{"formula": "AuSeO3", "sg": "P-1", "xc": "DFT-r2SCAN", "shear modulus G [GPa]": 12, "elastic modulus (E) [GPa]": 29}